First-principles data

With vdW-DF, we obtain for Cd<sub>3</sub>HgS<sub>3</sub>Te (R3m, No. 160) an elastic constant C<sub>13</sub> of 37.54 GPa, an elastic constant C<sub>33</sub> of 74.10 GPa, an elastic constant C<sub>44</sub> of 10.07 GPa, a Poisson's ratio ν<sub>H</sub> in the Hill approximation of 0.395, a longitudinal wave velocity of the polycrystalline aggregate of 3.446 km s⁻¹ and a transverse acoustic velocity v<sub>T</sub> in polycrystalline form of 1.436 km s⁻¹.
With DFT-r2SCAN, we obtain for ordered Ga<sub>0.8</sub>Al<sub>0.2</sub>N (R3m, No. 160) a hole effective mass (harmonic mean over directions) of 0.487 m0.
With BLYP, we obtain for LaNiCu<sub>2</sub> (R3m, No. 160) a mean density of states in a window of roughly ±0.2 eV centred on E<sub>F</sub> of 0.570 states/eV per atom and an average electron speed at the Fermi level of 3.608 10⁵ m/s.
With r2SCAN+D3(BJ), we obtain for BiAlSe<sub>3</sub> (R3m, No. 160) a cell volume per atom of 24.8 Å³ per atom.
With DFT (LDA), we obtain for CaAg<sub>2</sub>La (Fm-3m, No. 225) a cell volume per atom of 24.3 Å³ per atom.
Calculations on Nb<sub>3</sub>S<sub>2</sub> (I4/mmm, No. 139) with rVV10 yield a K<sub>0</sub> of 75 GPa.
With optB88-vdW, we obtain for TiTaN<sub>2</sub> (P-3m1, No. 164) a min. optical phonon freq. at Γ (imag. as negative) of 187.1 cm⁻¹.
Calculations on Sn<sub>5</sub>Te (C2/m, No. 12) with DFT-HSE06 yield a cell volume per atom of 27.3 Å³ per atom.
With DFT-r2SCAN, we obtain for Ag<sub>5</sub>Sn (P-62m, No. 189) (+1% biaxial strain parallel to (0001)) a cell volume per atom of 18.5 Å³ per atom.
Calculations on La<sub>4</sub>Al<sub>3</sub>GaO<sub>12</sub> (P-1, No. 2) with B3LYP yield a calculated energy band gap of 6.05 eV.
With PET-OMat-S (machine-learned potential), we obtain for NaInSe2 (R-3m) a formation enthalpy of -0.80 eV/atom.
With SOGGA, we obtain for Hg<sub>2</sub>Cd<sub>4</sub>SeTe<sub>5</sub> (P3m1, No. 156) a K<sub>0</sub> of 44 GPa.
With DFT-PBEsol, we obtain for NaLiBe<sub>2</sub>Sb<sub>2</sub> (P-3m1, No. 164) a min. optical phonon freq. at Γ (imag. as negative) of 50.60 cm⁻¹, an average high-frequency dielectric constant of 10.82 and a direction-averaged n(0) of 3.289.
With DFT-PBEsol, we obtain for ordered Ba<sub>0.5</sub>Ca<sub>0.5</sub>S (R-3m, No. 166) (+1.6% biaxial strain parallel to (0001)) a strain energy per atom of 3.425 meV/atom and an average of the two in-plane principal stresses (tension taken as positive) of 1.326 GPa.
Calculations on TiMo2Pt2Al3 (P4mm) with DFT-r2SCAN yield a cell volume per atom of 15.1 Å³ per atom.
Calculations on BaMgAsCl (P4/nmm, No. 129) with DFT-PBEsol yield a min. optical phonon freq. at Γ (imag. as negative) of 54.43 cm⁻¹, an average high-frequency dielectric constant of 6.800, a direction-averaged n(0) of 2.608 and an optical birefringence (extraordinary minus ordinary) of -0.320.